{"formula": "180° domain wall on (100) in polar orthorhombic (Pca21) ZrO2", "case": "with the tetragonal pattern kept and the polar layers in register", "xc": "DFT (PBEsol)", "remark": "not checked against measurements", "wall energy [mJ/m²]": 188.4, "barrier for the whole wall to move one step (with oxygen crossing the cation plane) [mJ/m²]": 802.1, "change in polarization across the wall (with oxygen crossing the cation plane) [μC/cm²]": 132.6}